Calculated properties

With r2SCAN, we obtain for the (100) NaCd2InS4 surface (space group I-42m, No. 121) (6.0 Å slab) an ionization energy of 5.84 eV.

Calculations on a (001)-oriented film of HfSnO4 (slab thickness of about 10 Å, surface indexed in the ordered cell) with rev-vdW-DF2 yield an ionization energy of 6.93 eV.

With LDA, we obtain for the (0001) GeSi5 surface (space group R32, No. 155) (slab thickness 12.7 Å, H-passivated) an ionization energy of 4.28 eV.

With PBEsol, we obtain for the (110) surface of AgHS (space group Ama2) (8.6 Å film) an ionization energy of 5.32 eV.

Calculations on the (001) LaBiO4 surface (space group C2/c, No. 15) (8.3 Å slab) with LDA yield an ionization energy of 6.02 eV.

With HSE06, we obtain for a (10-10)-oriented film of KCoCl3 (ca. 12 Å thick, in the ordered crystal's own setting, outermost K sites occupied by Cs) an ionization energy of 5.87 eV.

With HSE03, we obtain for the (010) ZrVS4 surface (space group Pc, No. 7) (6.0 Å slab) an ionization energy of 6.85 eV.

Calculations on the (010) GaTaO4 surface (space group Pna21, No. 33) (13.9 Å slab) with EV93 yield an ionization energy of 7.48 eV.

Calculations on the (100) zircon-type LuVO4 surface (space group I41/amd, No. 141) (3.5 Å slab) with HSE06 yield an ionization energy of 8.10 eV.

With PBEsol, we obtain for the (11-20) LiLa2TaO6 surface (space group R-3, No. 148) (5.7 Å slab) an ionization energy of 5.80 eV.

With LDA, we obtain for a two-dimensional crystal of Zr2Sn3S7Se3 (space group Cm, No. 8) (2 layers thick) an ionization energy of 6.39 eV.

With LDA, we obtain for a two-dimensional crystal of ScSbSeTe2 an ionization energy of 5.42 eV.

With HSE12, we obtain for the (010) Rb2CaSn2Se4 surface (space group C2/m, No. 12) (6.2 Å slab) (remark: doubtful: the cell's symmetry or starting geometry may have kept it from a lower structure) an ionization energy of 5.08 eV.

Calculations on a two-dimensional crystal of ordered SnPtS0.5Se3.5 (space group Cm, No. 8) (2 layers thick) with r²SCAN+rVV10 (remark: doubtful) yield an ionization energy of 5.93 eV.

Calculations on the (101) Rb2PoCl6 surface (space group I4/m, No. 87) (17.9 Å slab) with BEEF-vdW yield an ionization energy of 7.06 eV.

With LDA, we obtain for a two-dimensional crystal of NbO2I (space group Pnma, No. 62) (2 layers thick) an ionization energy of 5.83 eV.

Calculations on the (100) SrAs surface (space group Immm, No. 71) (13.7 Å slab) with HSE06 yield an ionization energy of 3.05 eV.

With rVV10, we obtain for a two-dimensional crystal of InBiS (space group C2/m, No. 12) (1-layer slab) an ionization energy of 4.85 eV.

With HSE06, we obtain for the (100) ordered Sn0.4Ge0.2Si0.4 surface (space group C2/m, No. 12) (slab thickness 10.4 Å, H-passivated) an ionization energy of 4.35 eV.

With r2SCAN, we obtain for the (100) surface of ZnInNO (space group Pca21) (5.9 Å film) an ionization energy of 5.19 eV.

Calculations on a two-dimensional crystal of AuAsTe (space group Pca21, No. 29) (2 layers thick) with optB88-vdW yield an ionization energy of 4.79 eV.

Calculations on the (11-20) KCrSeTe surface (space group R3m, No. 160) (7.9 Å slab) with HISS yield an ionization energy of 4.55 eV.

Calculations on the (100) surface of Mg4ZnSe5 (space group I-4m2) (6.2 Å film) with BLYP yield an ionization energy of 5.42 eV.

Calculations on the (001) NaP surface (space group P212121, No. 19) (10.0 Å slab) with r2SCAN yield an ionization energy of 2.64 eV.

Calculations on the (110) ordered Mg0.2Cd0.8O surface (space group I4/mmm, No. 139) (9.3 Å slab) with r²SCAN+D4 yield an ionization energy of 4.75 eV.

Calculations on a (10-10)-oriented film of Rb2NaRhBr6 (ca. 13 Å thick, in the ordered crystal's own setting, outermost Rb sites occupied by K) with r2SCAN yield an ionization energy of 5.78 eV.

With HSE06, we obtain for the (001) surface of TlCO2H (space group Pnna) (5.8 Å film) an ionization energy of 7.18 eV.

Calculations on neutral antisite S on the Sn sublattice (SSn) in a sheet of ZrSnS4 (36-atom supercell) with HSE06 (remark: doubtful) yield an ionization energy of 7.26 eV.

With PBEsol, we obtain for the (010) Cu2SiSeTe2 surface (space group Cmc21, No. 36) (10.5 Å slab) an ionization energy of 4.66 eV.

With r2SCAN, we obtain for the (11-20) RbAlPH surface (space group P63mc, No. 186) (9.9 Å slab) an ionization energy of 3.57 eV.

With TASK, we obtain for the (110) Sr2PtH6 surface (space group Cmce, No. 64) (7.7 Å slab) an ionization energy of 3.89 eV.

With EV93, we obtain for the (110) La3AuS6 surface (space group P-1, No. 2) (7.1 Å slab) an ionization energy of 5.01 eV.